Computed values

NbCu3 [I4/mmm]
functional: GGA-PBEsol
heat of formation: 0.1 eV/atom

InSiS3 [P-31m, no. 162]
functional: DFT-LDA
remark: doubtful: it includes the strain energy of another functional's geometry
heat of formation: -0.7 eV/atom

Hg2CdMgTe4 [P3m1, no. 156]
functional: r²SCAN
heat of formation: -0.5 eV/atom

Mg4As2N [I4/mmm, no. 139]
functional: r²SCAN
heat of formation: -0.7 eV/atom

LaSH [P-6m2, no. 187]
functional: GGA-PBEsol
heat of formation: -1.6 eV/atom

Sn3SSeTe [C2/m, no. 12], C2 atomic arrangement with 57% mixed pairs
functional: PET-OMAD-S (machine-learned potential)
heat of formation: -0.4 eV/atom

GaRh2As [Pmc21, no. 26]
functional: TM
remark: doubtful: it includes the strain energy of another functional's geometry
heat of formation: -0.6 eV/atom

Sn3Ge4S3Se4 [R3m, no. 160]
functional: PET-OMat-S (machine-learned potential)
heat of formation: -0.3 eV/atom

MnPt2Co3 [C2/m]
functional: MACE-MPA-0 (machine-learned potential)
heat of formation: -0.1 eV/atom

Ga2Co2Ir2MnHf [P-4m2, no. 115]
functional: r²SCAN
heat of formation: -0.6 eV/atom

Sn4InSr [Immm, no. 71]
functional: SCAN+rVV10
heat of formation: -0.3 eV/atom

SiSTe [P2/m, no. 10]
functional: rVV10
heat of formation: -0.2 eV/atom